Simulation summary

| compound | space group | case | method | remark | result |
|---|---|---|---|---|---|
| amorphous Ga-Zn-O with Ga:Zn = 2:1 | - | O atom (bonded to 1 Ga and 3 Zn; to 2 Ga and 3 Zn without the defect; 2.32 Å from the defect) at an O vacancy holding two H (charge +2; as one H on metal and a hydroxyl; the missing O was bonded to 2 Ga and 2 Zn; nearest metals Ga at 1.9 Å, Zn at 1.9 Å, Ga at 2.4 Å, Zn at 2.5 Å and Zn at 3.3 Å) | r²SCAN | not checked against measurements; a learned potential made the glass; without the cell's charged background, about 0.2 eV higher per unit of positive charge; with the core hole its sign may differ | O 1s BE shift (initial state only) vs. mean O BE of the defect-free film 0.49 eV; initial-state O 1s core-level shift (CLS) from the same atom's binding energy in the pristine structure 0.33 eV |
| monoclinic Ga2O3 | - | Li–S defect pair (Li_Ga–S_O), charge +1, spin 1/2, on the Ga site with 4 O at a mean 1.84 Å and the O site with 3 Ga at a mean 1.91 Å, about C1 symmetry, nucleus: Ga with 4 O at 1.81 to 1.94 Å, 2.94 Å from the atom with the most spin | PBEsol on HSE06 geometries | this charge is never the stable one; the isotropic part lacks core polarization | A_iso(⁶⁹Ga) 25.9 MHz; Ga-69 dipolar hyperfine constant A_dip (A∥ = A_iso + 2A_dip) 3.14 MHz |
| amorphous In-Zn-O with In:Zn = 2:1 | - | In atom (bonded to 5 O; to 6 O without the defect; 2.48 Å from the defect) at an O vacancy holding one H (charge -1; as H on metal; the missing O was bonded to 3 In; nearest metals In at 1.7 Å, In at 2.3 Å, In at 2.5 Å, In at 3.0 Å and In at 3.0 Å) | HSE06 on r²SCAN geometries | such values missed their lab check, which had only other elements; a learned potential made the glass; the structure isn't a minimum in HSE06; it may ionize in a larger cell; metals trap two of the electrons, and in HSE06 such forms are almost never as stable as charge +1 | C_Q(¹¹⁵In) -320 MHz |
| homogeneous gas reaction in which SiH(OCH3)3 and SiH4 swap ligands to yield SiH2(OCH3)2 and SiH3OCH3 | - | - | ωB97M-V//ωB97X-D3(BJ) | - | Eckart tunnelling correction κ for the highest-energy TS at 100 °C 1; Eckart tunnelling correction κ for the highest-energy TS at 200 °C 1; Eckart tunnelling correction κ for the highest-energy TS at 300 °C 1; Eckart tunnelling correction κ for the highest-energy TS at 400 °C 1 |
| GaN | - | As–Fe defect pair (As_N–Fe_Ga), charge +2, spin 5/2, about Cs symmetry, nucleus: Ga with 4 N at 1.93 to 1.96 Å, 3.29 Å from the atom with the most spin, mean of 2 alike | PBEsol on HSE06 geometries | a state with opposed spins is lower; not HSE06's ground state; not a gapped ground state in this method | CQ(⁶⁹Ga) -7.57 MHz; N↑ − N↓ in the atom's Voronoi cell 0.013 electrons |
| the reaction CHCHNH2* → CHCHNH* + H* on Al-terminated Ni2Al3(10-11) | - | - | optB88-vdW//rev-vdW-DF2 | the same calculation in rev-vdW-DF2 missed its lab check | activation energy from the adsorbed reactant 0.91 eV |
| a perfect crystal of C11b MoSi2 | - | pulled normal to (103) at 0 K with the lateral lattice held and no shear, in its smallest cell, which allows no slip | r²SCAN | - | average transverse stress at the stress maximum along the load axis, positive in tension 8.4 GPa |
| B substituting for Si at the Σ9 (221)[1-10] symmetric tilt grain boundary in diamond-cubic Si | - | substituting for Si 1.2 Å from the boundary plane, charge -1, one solute atom per 1.33 nm² | r²SCAN | not checked against measurements; no finite-size charge correction | energy of the segregated solute minus that of the solute on a substitutional site in bulk Si -0.15 eV |
| gas-phase reaction Rh(C2H4)2(acac) + GeH4 → RhH(C2H4)2(GeH3)(acac) | - | acac: acetylacetonate | ωB97X-D3(BJ) | a species has a lower, rearranged form | Hirshfeld charge at the Rh center of the product 0.34 e |
| S_O near the a-HfO2/monolayer MoS2 interface | - | 3-coordinated site (all Hf) in amorphous HfO2, 1.4 Å away from interface 2 | HSE06+D3(BJ) | one site in one model; the glass itself may hold the carrier; includes a wider rearrangement of the stack; not converged with the cell's size; an unsure charge correction; its depth differs with its charge; this method missed its lab check; includes rebonding | offset ΔQ of the potential energy minima in the configuration coordinate diagram, +6/+4 23.7 amu^½ Å |
| alpha-quartz SiO2 | P3221 | F on O's site next to Hf on Si's site, net spin 1 μB at charge 0 and 0 μB at charge -1, in a metastable form at charge 0 | HISS | one charge is never the lowest (negative U); it has rearranged away from the named sites; such values missed their lab check | classical (Franck-Condon) emission energy for radiative electron capture at charge 0 0.51 eV; vertical photoionisation energy for electron release from charge state -1 5.91 eV; photon energy of vertical emission on hole capture at charge -1, if radiative 3.06 eV; Franck-Condon photoionization energy for hole release from charge 0 8.47 eV |
| amorphous Ga-Zn-O with Ga:Zn = 1:1 | - | O atom (bonded to 1 Ga and 2 Zn; 2.93 Å from the defect) at an O vacancy holding one H (charge +1; as H on metal; the missing O was bonded to 2 Ga and 1 Zn; nearest metals Zn at 1.9 Å, Ga at 2.0 Å, Ga at 3.1 Å, Zn at 3.3 Å and Zn at 3.5 Å) | LAK on r²SCAN geometries | such values missed their lab check; a learned potential made the glass | electric quadrupole coupling constant C_Q of the O-17 nucleus 5.26 MHz |
| hexagonal La2O3 | - | La-site Zn, charge +2, spin 3/2, about C3v symmetry, nucleus: Zn with 4 O at 2.00 to 2.06 Å, part of the defect, 3.36 Å from the atom with the most spin | r²SCAN on HSE06 geometries | a lower, rearranged state exists; the ground state is unsure | quadrupole coupling constant of ⁶⁷Zn 19.6 MHz; N↑ − N↓ in the atom's Voronoi cell -0.009 electrons |
| monoclinic HfO2(001) after amination, with bridge-bonded NH2 at 3.8 nm⁻² and bridge-bonded OH at 3.8 nm⁻² | - | Cl atom (bonded to N of the surface) of reacted Cl2 (split into Cl (on Hf) and Cl (on N)), surface concentration Γ = 0.95 nm⁻² | PBEsol ΔSCF on r²SCAN+rVV10 geometries | not checked against measurements; the surface is metastable, as it has a lower form; other products may be lower; less sure, as electrons probably drifted into a level that the hole pulls down | ΔBE(Cl 2p3/2) vs. Cl bonded to Cl in Cl2(g) -3.51 eV |
| clean (110) face of TiO2 in the rutile structure | - | N atom (in NH2; bonded to 2 H, and to Ti of the surface; accepting an H bond from O) of the adsorbed product of the step NH3 → NH2* + H* (NH3 dissociates at a bond to H), surface concentration Γ = 0.87 nm⁻² | HSE06 ΔSCF on r²SCAN+rVV10 geometries | not checked against measurements; the product may have lower forms | N 1s core-level shift with respect to N bound to 3 H atoms in gaseous NH3 -1.92 eV |
| bare Al(111) | - | ordered monolayer of the thiol C12H26S (R-SH → RS* + ½ H2, R = dodecyl), 4.84 molecules per nm², 1 per cell | optB88-vdW on rev-vdW-DF2 geometries | this kind of calculation missed its lab check; such changes were mostly too negative; noisy by about 0.05 eV; a thicker slab binds a little more weakly | work function difference (coated minus uncoated) -0.79 eV |
| In-Ga-Zn oxide (amorphous, 2:1:1 metal atomic ratio) | - | In atom (bonded to 6 O; 3.14 Å from the defect) at interstitial H (charge -1; as a hydroxyl; nearest metals Zn at 2.6 Å, In at 2.7 Å, In at 3.0 Å, In at 3.1 Å and In at 3.1 Å) | LAK on r²SCAN geometries | such values missed their lab check, which had only other elements; a learned potential made the glass; metals trap two of the electrons, and in HSE06 such forms are almost never as stable as charge +1; includes a lasting rearrangement of the glass; the sign means little, as η is near 1 | C_Q(¹¹⁵In) 136 MHz |
| RuSi | Pm-3m | vacancy-assisted Re migration, at a Si lattice site with a paired Si vacancy, rich limits bounded by the pure elements or by spontaneously forming vacancies, no competing compounds included | optB86b-vdW on r²SCAN geometries | the same calculation in r2SCAN missed its lab check; may not be converged with the cell's size; diffusion in real samples may be far faster | Ru-rich activation energy for diffusion via equilibrium vacancies 1.56 eV; Si-rich activation energy for diffusion via equilibrium vacancies 2.16 eV |
| antipolar orthorhombic (Pbca) ZrO2 with Be on 3.12% of the cation sites and compensating vacancies on 1.56% of the O sites | - | clamped to the polar phase's (001) plane at 0% biaxial strain, in its own lowest orientation, one quasi-random Zr31BeO63 cell | HSE06 on r²SCAN+rVV10 geometries | not checked against measurements | theoretical VBM–CBM gap (counting any defect levels) 5.3 eV |
| pristine Cu(111) surface | - | reaction Ta(NMe2)5 → Ta(NMe2)4* + NMe2* (dissociative adsorption), 0.88 nm² surface cell | r²SCAN+rVV10 | - | ΔZPE_ads before reaction -0.02 eV; ZPE correction to the reaction energy, separated reactants → product -0.02 eV |
| HCl-mediated In–N bond scission in the InN model cluster In(OH)2(H2O)-NHIn(OH)2(H2O) in water | - | 3 extra explicit H2O, [preassociated etchant] = 1 M, via initial coordination of the entering group to the metal | PBE0-D3(BJ)/SMD//B3LYP-D4 | this method missed its lab check; the metal has fewer neighbors than in many solids, so may react far more easily than its film; the metal may hold too few waters; ωB97M-V's barriers on metals are below measured ones; forms with a further bridge, which can be much lower, were left out | Gibbs free energy barrier at 25 °C (largest rise from the reactants or any preceding minimum) 54.9 kJ mol⁻¹; log10 of the reaction rate per bond in 1/s from the Eyring equation at 25 °C with the preassociated etchant complex at 1 M 3.2 |
| ligand exchange reaction [Mn(H2O)6]³⁺ + C2H4NO2⁻ → [Mn(C2H5NO2)(OH)(H2O)4]²⁺ + H2O in water | - | ligand, in any protonation state: glycinate | ωB97M-V/C-PCM//B3LYP-D4 with no outer waters | the same calculation in ωB97M-V/SMD missed its lab check | log10 of the complex formation constant at 25 °C 43.7 |
| amorphous InGaZnO4 of low density (5.24 g/cm³) | - | O atom (bonded to 1 In, 1 Ga and 1 Zn; 3.40 Å from the defect) at an O vacancy with one H 4.2 Å away (charge -1; as H on metal; the missing O was bonded to 2 In and 1 Zn; the metals nearest to the vacant site are In at 1.6 Å, In at 1.8 Å, Zn at 2.2 Å, Zn at 2.6 Å and In at 3.4 Å) | HSE06 on r²SCAN geometries | such values missed their lab check; a learned potential made the glass; metals trap two of the electrons, and in HSE06 such forms are almost never as stable as charge +1 | electric quadrupole coupling constant C_Q of the O-17 nucleus -4.51 MHz |
| Ce-substituted ZnO (P63mc, Zn-site dopant fraction 2.08%, dopant density 8.8×10²⁰ cm⁻³) | - | neutral dopants repeated periodically, r2SCAN lattice constants of the undoped host, site symmetry m (Cs), SOC neglected | LAK on r²SCAN geometries | the same calculation in HSE06 missed its lab check; another form is close in energy, and other methods may prefer it; the relaxation didn't fully converge | c-axis optical effective mass of the undoped host at the same electron density in the rigid-band approximation 0.427 m0; in-plane (⊥ c) electron optical mass for the rigid-band host at equal carrier concentration 0.443 m0 |